DFT results

Measurements on unstrained ZnS (phase not stated) find a band gap of 3.6 eV (bulk). According to PBEsol, ZnS (space group P3m1) (biaxially strained by -1% in the (10-10) plane) has a calculated bandgap of 2.12 eV. According to r2SCAN, Co2WAl2 (space group I4/mmm) has a calculated bandgap of 0.00 eV.